Calculated properties

Formula, Symmetry, Functional, Result
CdSiN2, I-42d, r²SCAN, volume per atom 11.8 Å3/atom
W3B8, Fmmm, r²SCAN, ρ_calc 10.67 g/cm^3; crystal binding energy relative to isolated atoms 6.90 eV per atom; density of states at the Fermi energy 0.25 per eV per atom
C3O3N3Cl3, No. 15, HSE06+D3, calculated band gap 5.03 eV
FeGaF6, Fm-3m, r²SCAN, largest local moment 4.05 μ_B; magnetic polarization J 0.00 T; energy gain of the FM state over the most stable alternative spin configuration -15 meV per magnetic atom